When the SiGe(110)–TiNi2Ga interface is calculated with r2SCAN, the interfacial energy σ is 0.59 J/m2.